amorphous InGaZnO4 with a low mass density of 5.24 g cm⁻³, O atom (bonded to 2 In and 1 Ga; 2.17 Å from the defect) at interstitial H (charge +1; as a hydroxyl; nearest metals In at 2.4 Å, In at 2.6 Å, Ga at 2.9 Å, Ga at 3.0 Å and Zn at 3.2 Å) / DFT-r2SCAN (remark: such values missed their lab check; a learned potential made the glass) / ¹⁷O C_Q: -3.19 MHz / asymmetry parameter η of the electric field gradient tensor: 0.78